| Compound | Method | Remark | q_Hirshfeld(Sc) in the product [e] | q_Hirshfeld(Ge) in the product [e] |
|---|---|---|---|---|
| bimolecular gas-phase insertion step GeH₂ + ScCl₃ → Sc(GeH₂Cl)Cl₂ | ωB97X-D3(BJ) | the bond is only partly broken in the product | 0.48 | 0.19 |